DFT results

4H-silicon carbide (P63mc), Si self-interstitial (Si(i)), 4H polytype, charge +1, spin 1/2, about C1 symmetry, nucleus: Si with 4 C at 1.82 to 2.03 Å and 1 Si at 2.35 Å, 3.43 Å from the atom with the most spin / r2SCAN on HSE06 geometries (remark: this charge is never the stable one; probably depends on the cell's size; sensitive to the k-mesh; rough, as it's sensitive to the k-mesh; the isotropic part lacks core polarization) / ²⁹Si a_iso -43.6 MHz / anisotropic part b of the silicon-29 hyperfine interaction (where A∥ = a + 2b) -6.09 MHz
diamond cubic Si (Fd-3m), Te on Si's site next to interstitial F, charge 0, spin 1/2, about C3v symmetry, nucleus: Si with 4 Si at 2.36 Å, 4.49 Å from the atom with the most spin, mean of 3 alike / PBEsol on HSE06 geometries (remark: the cell is far too small for this state; sensitive to the k-mesh; the isotropic part lacks core polarization) / ²⁹Si a_iso -25.7 MHz / anisotropic part b of the silicon-29 hyperfine interaction (where A∥ = a + 2b) 0.01 MHz
beta-silicon nitride, complex of a Hf dopant on a Si site and a Hf dopant on a Si site (Hf(Si)–Hf(Si)), charge -1, spin 1/2, about C1 symmetry, nucleus: Si with 4 N at 1.67 to 1.77 Å, 3.07 Å from the atom with the most spin / r2SCAN on HSE06 geometries (remark: the isotropic part lacks core polarization) / ²⁹Si a_iso -21.0 MHz / anisotropic part b of the silicon-29 hyperfine interaction (where A∥ = a + 2b) -1.90 MHz